We ran r2SCAN+rVV10 on one He atom in amorphous Al2SiO5 network (energetically preferred site in one glass model, centered 2.5 Å from the nearest atom of the unperturbed network, closest approach He–O at 2.65 Å, guest at rest) (remark: a learned potential made the glass; bonds of the glass change; counted from a lower form of the glass) and found that its net atomic charge on He (Bader) is -0.02 e, its largest shift in position of a host atom is 0.65 Å and its strain energy of the glass network is 0.01 eV.
When the reaction SiHCl* → SiCl* + H* on Si-terminated hexagonal MoSi2(10-11) is calculated with harmonic transition-state theory on rev-vdW-DF2 (remark: this method missed its lab check on barriers; an earlier saddle may be higher; no saddle was found on the path), the log10 of the forward rate constant in s⁻¹ at 200 °C is 13.0, the log10 of the forward rate constant in s⁻¹ at 300 °C is 13.1, the log10 of the forward rate constant in s⁻¹ at 400 °C is 13.1 and the lg(k_rev/s⁻¹) at 300 °C, site-normalised, unit coverages is 8.7.
We ran r2SCAN+rVV10 on Cu(100)-supported Ir2 cluster (energetically best mounded or standing shape) and found that its minimum Ir–Ir distance within the cluster is 2.27 Å, its nearest-neighbour distance to surface Cu is 2.40 Å, its net Bader charge of the cluster is -0.45 e, its sum of the Hirshfeld spin moments of the cluster atoms is 2.4 Bohr magnetons and its E_adh (vs. isolated cluster at its as-adsorbed geometry, positive if bound) is 4.69 eV.
When a C atom (bonded to 3 H and Al; one of 2 alike) of intact adsorbed AlMe2(OiPr) on amorphous SiO2 with 4.1 OH per nm² (coverage 0.69 per nm²) is calculated with r2SCAN on r2SCAN+rVV10 geometries (remark: one small patch, and a learned potential made the glass; the surface is metastable, as it has a lower form; at best metastable, as a reacted form is lower), the C Bader charge (ground state) is -0.74 e, the Bader charge of C with the core hole (hole charge included) is -1.38 e, the increase in the adsorbate's Bader electron population with the core hole (an overestimate of the charge transfer) is 0.08 and the CLS_max − CLS_min for C 1s over like atoms (initial state) is 0.16 eV.
When thermal ALD of Mo3Si on Si-terminated Mo3Si(110) from MoF6, then SiHCl3, then H2 (doses: 10 Pa for 2 s then 100 Pa for 10 s then 100 Pa for 10 s, with 5 s purges) is calculated with a mean-field microkinetic model on rev-vdW-DF2 (worse than guessing on published processes) (remark: this model missed its lab check; some by-products' volatility is assumed; saturation is unsure, as dense layers rebuild the surface; no growth of Mo3Si; that may be false, as this functional puts deposition too far uphill), the net Mo atom uptake per ALD cycle at 100 °C is 0.00 atoms/nm², the net Si atom uptake per ALD cycle at 100 °C is 0.00 atoms/nm², the net Mo atom uptake per ALD cycle at 200 °C is -0.018 atoms/nm² and the net Si atom uptake per ALD cycle at 200 °C is -0.0061 atoms/nm².
We ran PBEsol + Kubo-Greenwood on random substitution of nitrogen by boron in hafnium(III) nitride [Fm-3m] (concentration 6% on the nitrogen sublattice, 2.9 per 100 sites overall, frozen ions, orientationally averaged) (remark: not checked against measurements) and found that its residual electrical resistivity is 4.8 μΩ·cm and its concentration-normalised residual resistivity of the defects is 1.7 μΩ cm per % of sites.
When O vacancy with added H near the amorphous Al2O3/amorphous InGaZn4O7 interface (0.2 Å deep in a-InGaZn4O7, measured from interface 2) is calculated with TASK (remark: one site in one model; shallow levels aren't counted; the passivant doesn't stay bonded at the defect; includes a wider rearrangement of the stack), the equilibrium charge state for E_F = E_VBM of a-InGaZn4O7 is 3 e and the equilibrium defect charge in the n-type limit, E_F = E_C of amorphous InGaZn4O7 is 1 e.
When the surface reaction SiN(C(CH3)(NCH3))(CH3)(ads) → Me-amd(ads) + Si(ads) on Ru(0001) (Me-amd: N,N'-dimethylacetamidinate) is calculated with rev-vdW-DF2 (remark: not checked against measurements), the surface reaction energy ΔE, each adsorbate in its own cell is -0.19 eV.
We ran r2SCAN+rVV10//rev-vdW-DF2 on CH2CHOH on Mo(110) (remark: the same calculation in rev-vdW-DF2 missed its lab check) and found that its ΔE_ads (negative for stable adsorption) is -2.09 eV and its energy of formation from CH4(g), H2O(g) and H2(g) is 1.19 eV.
When Sr on In's site in ZnInGaO4 [R3m] is calculated with DD-RSH-CAM, the d_min(Sr–O), q = +1 is 2.29 Å, the Δr(Sr) from the lattice site, q = +1 is 0.65 Å, the d_min(Sr–O), q = 0 is 2.33 Å, the Δr(Sr) from the lattice site, q = 0 is 0.05 Å, the d_min(Sr–O), q = -1 is 2.40 Å and the Δr(Sr) from the lattice site, q = -1 is 0.02 Å.
We ran transition-state theory on rev-vdW-DF2//r2SCAN+rVV10 on the etch step (*Si)2(*SiH)SiH + HF(g) → (*Si)2SiHF + *SiH2 (HF breaking the Si-Si dimer bond) on H-terminated Si(100)-(2×1), one H per dimer atom (simulation cell with a 1.18 nm² cross-section parallel to the surface) (remark: r2SCAN+rVV10 missed its lab check on barriers) and found that its common logarithm of the reaction frequency per free site in s⁻¹ at 25 °C, gas supplied at 1 Torr is -17.0, its common logarithm of the reaction frequency per free site in s⁻¹ at 250 °C, gas supplied at 1 Torr is -8.3, its common logarithm of the reaction frequency per free site in s⁻¹ at 600 °C, gas supplied at 1 Torr is -3.5, its log10 k (k in s⁻¹) at 25 °C, starting from the adsorbed state is -10.8 and its log10 k (k in s⁻¹) at 250 °C, starting from the adsorbed state is -0.9.
We ran HSE06 on r2SCAN geometries on a Ga atom (neighbours O at 1.79, 1.89 and 1.90 Å; H at 1.62 Å; nearest metal Zn at 3.10 Å; 1.62 Å from the defect) at an O vacancy holding two H (charge 0; as two H on metals; the missing O was bonded to 1 Ga and 3 Zn; nearest metals Ga at 1.9 Å, Zn at 2.0 Å, Zn at 2.0 Å, Zn at 2.3 Å and Ga at 3.4 Å) in a-In–Ga–Zn–O with cation ratio In:Ga:Zn = 1:3:6 (remark: such values missed their lab check; a learned potential made the glass; the sign means little, as η is near 1) and found that its ⁷¹Ga quadrupole coupling constant (C_Q) is -15.2 MHz and its EFG tensor asymmetry is 0.90.
We ran r2SCAN on V,N-codoped t-Hf0.5Zr0.5O2 (P42/nmc) with 12.5% V on the cation sublattice and 6.25% N on the anion sublattice (zero pressure, one Hf14Zr14V4O60N4 SQS) (remark: not checked against measurements; the tetragonal cell is distorted, and is tetragonal only on average) and found that its calculated E_g (counting any defect levels) is 2.42 eV.
We ran r2SCAN on HSE06 geometries on a manganese dopant on a gallium site (MnGa) in gallium mononitride (charge -1, spin 5/2, about C3v symmetry, nucleus: N with 3 Ga at 1.90 to 1.91 Å and 1 Mn at 2.08 Å, 2.08 Å from the atom with the most spin) and found that its C_Q(¹⁴N) is -1.48 MHz and its integrated spin magnetization in the atom's Voronoi volume is 0.075 electrons.
When a surface O atom (bonded to H and Hf, and to Zr of the adsorbate; level with the adsorbate-free surface's top heavy atom; one of 2 alike) beside reacted Zr(NMe2)4 (turned into C8H25N4Zr (with H from the slab, on Hf and O)) on a-HfO2 (6.7 OH/nm²) (adsorption density 0.84 nm⁻²) is calculated with r2SCAN ΔSCF on r2SCAN+rVV10 geometries (remark: its lab check passed, but had no case like this; one small patch, and a learned potential made the glass; other products may be lower), the O 1s core-electron binding energy (CEBE) from the adsorbate-free substrate's vacuum level on a scale anchored to one measured line is 536.26 eV, the O 1s core-level shift with respect to the substrate line is 1.91 eV, the O 1s core-level shift excluding final-state screening, relative to the same line of the substrate is 0.95 eV and the final-state relaxation term in BE(O 1s) − BE(substrate O 1s) is 0.96 eV.
When one Ir atom on substrate-free monolayer 1H-WSe2 with a W-centred vacancy including three of its first-shell Se atoms (cut from the top face) (as adsorbed, bottom-side approach) is calculated with r2SCAN+rVV10 (remark: this method missed its lab check), the h above the central plane of the sheet is -0.44 Å.